First-principles data

Bi_Si at the NiSi(212)/Si(001) interface, 1.69×10¹⁴ cm⁻² / r2SCAN meta-GGA (remark: the contact is strongly strained; a lone dopant may differ; an idealized interface; this method failed its lab check) / substitutional impurity energy in the bulk of the silicon, referenced to the principal interfacial site: 1.04 eV / relative energy (Si site in the 7th atomic layer of Si vs. main interface site): 0.92 eV / energy for Si-site substitution in the third atomic layer of Si with respect to the main interfacial site: 0.30 eV / dopant energy on the Si lattice site in the second Si atomic layer from the interface, relative to the primary interface site: 0.09 eV / site energy w.r.t. the main interface site (substitutional, 1st Si atomic layer): 0.00 eV / site energy when replacing silicon in the interior of NiSi, with the main interface site taken as zero: 1.83 eV